Simulation summary

| compound | space group | system | functional | result |
|---|---|---|---|---|
| B<sub>8</sub>MnV | P2/m, no. 10 | - | PET-OMat-S (machine-learned potential) | shear modulus (Hill average) 227.7 GPa; Young's modulus (Hill average) 523.0 GPa |
| Co<sub>2</sub>Mn | P-3m1, no. 164 | uniaxial strain ε = +2% along [1-100] | GGA-PBEsol | calculated band gap 0.00 eV |